We ran r²SCAN+rVV10 on Pb2SICl in Pnma and found that its net spin moment is 0.00 Bohr magnetons per atom.
We ran r2SCAN meta-GGA on ZrBaO3 in Imma and found that its net spin moment is 0.00 Bohr magnetons per atom.
We ran r2SCAN meta-GGA on Tl2MgSr in Fm-3m and found that its net spin moment is 0.00 Bohr magnetons per atom.
When Ca2SnGeTe4 in Cm is calculated with r2SCAN meta-GGA, the net spin moment is 0.00 Bohr magnetons per atom.
When Sn2P2S6 in R-3 is calculated with optB86b-vdW, the net spin moment is 0.00 Bohr magnetons per atom.
We ran r²SCAN+rVV10 on NbTiBa2S6 in P-3m1 and found that its net spin moment is 0.00 Bohr magnetons per atom.
We ran r²SCAN+rVV10 on ThBrCl in P3m1 and found that its net spin moment is 0.00 Bohr magnetons per atom.
We ran r²SCAN+U on Li2MnF4 in I4/mmm and found that its net spin moment is 0.00 Bohr magnetons per atom.
When PdWP8 in P2/c is calculated with r2SCAN meta-GGA, the net spin moment is 0.00 Bohr magnetons per atom.
When BaSn2Te2S in Pm is calculated with r2SCAN meta-GGA, the net spin moment is 0.00 Bohr magnetons per atom.
When BaMn2As2 in I4/mmm is calculated with r²SCAN+rVV10, the net spin moment is 0.00 Bohr magnetons per atom.
When YSI in Pmmn is calculated with r²SCAN+D4, the net spin moment is 0.00 Bohr magnetons per atom.
When TlSc3B in Pm-3m is calculated with r2SCAN meta-GGA, the net spin moment is 0.00 Bohr magnetons per atom.
When Tl2Ag in I4/mcm is calculated with r2SCAN meta-GGA, the net spin moment is 0.00 Bohr magnetons per atom.
We ran r2SCAN meta-GGA on NaBr2ClO2 in C2 and found that its net spin moment is 0.00 Bohr magnetons per atom.
We ran r2SCAN meta-GGA on Ca4SmO10B3 in Cm (remark: 4f moments left out) and found that its net spin moment is 0.00 Bohr magnetons per atom.
When SnY2CaC in P4/mmm is calculated with r2SCAN meta-GGA, the net spin moment is 0.00 Bohr magnetons per atom.
We ran r²SCAN+rVV10 on AgI in Cmcm and found that its net spin moment is 0.00 Bohr magnetons per atom.
We ran r²SCAN+rVV10 on K2S3 in Cmc21 and found that its net spin moment is 0.00 Bohr magnetons per atom.
When TiZr4Te4 in I4/m is calculated with r²SCAN+rVV10, the net spin moment is 0.00 Bohr magnetons per atom.
When HgPbS2 in P3m1 is calculated with HSE06+D3, the net spin moment is 0.00 Bohr magnetons per atom.
We ran r²SCAN+rVV10 on Bi6RhNi in Pmc21 and found that its net spin moment is 0.00 Bohr magnetons per atom.
We ran r2SCAN meta-GGA on ZrBe2H in P-6m2 and found that its net spin moment is 0.00 Bohr magnetons per atom.
When MoSnO4 in P213 is calculated with r²SCAN+rVV10, the net spin moment is 0.00 Bohr magnetons per atom.
We ran r2SCAN meta-GGA on Nb2PH2 in P-3m1 and found that its net spin moment is 0.00 Bohr magnetons per atom.
When ZnCu2S3 in P63/mmc is calculated with r2SCAN meta-GGA, the net spin moment is 0.00 Bohr magnetons per atom.
When Ca2NBr in R-3m is calculated with r²SCAN+rVV10, the net spin moment is 0.00 Bohr magnetons per atom.
We ran r2SCAN meta-GGA on ZnLaGe in P-6m2 and found that its net spin moment is 0.00 Bohr magnetons per atom.
We ran r2SCAN meta-GGA on CaCs2F4 in I4/mmm and found that its net spin moment is 0.00 Bohr magnetons per atom.
We ran r²SCAN+rVV10 on Cs3As5O9 in P31m and found that its net spin moment is 0.00 Bohr magnetons per atom.
When Pt2CsGe2 in I4/mmm is calculated with r²SCAN+rVV10, the net spin moment is 0.00 Bohr magnetons per atom.
We ran GGA-PBEsol on PtThP in P-6m2 and found that its net spin moment is 0.00 Bohr magnetons per atom.